Calculated properties

crystal  system  functional  remark  minimum segregation energy over all sites, relative to a substitutional site in bulk MoSi2 (negative if bound) [eV]
P replacing Si at the coincidence interface between tetragonal MoSi2 (110) and β-phase Si3N4 (0001)  1 solute per 0.53 nm², 3:1 surface unit cell match, twist angle 29.9°, Si3N4 strain 3.1% and 2.8%  r2SCAN  not checked against measurements; an idealized interface, with no sites tried inside the Si3N4  -0.77